Calculated properties

* monoclinic HfO2, Sn_Hf–Al_Hf center, in the q = -1 charge state: DFT (r2SCAN) (remark: such values missed their lab check, which had only other elements) initial-state Hf 4f core-level binding energy shift relative to the pristine crystal for an atom 2.8 Å from the defect center -0.42 eV, initial-state Hf 4f core-level binding energy shift relative to the pristine crystal for an atom 3.0 Å from the defect center -0.24 eV, initial-state Hf 4f core-level binding energy shift relative to the pristine crystal for an atom 4.6 Å from the defect center -0.38 eV